HfSi (P63/mmc) / RPA@r²SCAN / relative energy vs. the Cmcm polymorph 682.7 meV/atom
cubic NbSi (Fm-3m) / LDA (remark: doubtful: it includes the strain energy of another functional's geometry) / relative energy vs. the Cmcm polymorph 362.6 meV/atom
orthorhombic nickel monoboride (NiB) (Pnma) / RPA@r²SCAN / relative energy vs. the Cmcm polymorph 7.43 meV/atom
hexagonal zirconium disilicide (ZrSi2) (P6_222) / HSE06 (remark: doubtful: it includes the strain energy of another functional's geometry) / relative energy vs. the Cmcm polymorph 153.6 meV/atom
cubic zirconium monosilicide (ZrSi) (Fm-3m) / LDA (remark: doubtful: it includes the strain energy of another functional's geometry) / relative energy vs. the Cmcm polymorph 276.4 meV/atom